Simulation summary

LaRuIrP$_{2}$ (P4/nmm, No. 129) was studied in DFT-r2SCAN, where its density of states within about 0.2 eV of the Fermi level equals 0.314 states/eV per atom.
The (10-10) surface of Sc3PdAl3Si2 (P-62m) (11.4 Å film) was studied in DFT-r2SCAN, where its density of states within about 0.2 eV of the Fermi level equals 0.283 states/eV per atom.